First-principles data

praseodymium nickel hydride (PrNiH$_3$) (Cmcm), compare: mixture by PBEsol against the same mixture => formation energy with respect to competing phases (PBEsol) 61 meV atom⁻¹